compound & case & functional & frozen-host frequency of the lowest-lying of the three vibrational modes of the phosphorus atom [cm⁻¹] & wavenumber ν̃ of the second highest of three localised phosphorus vibrations in a static lattice [cm⁻¹] & highest of the three P normal-mode frequencies in a rigid host [cm⁻¹] \\
\hline
interstitial P in the Mo(100) subsurface & 1.3 P atoms/nm², most stable site 2.15 to 4.3 Å deep & rev-vdW-DF2 & 384 & 386 & 567 \\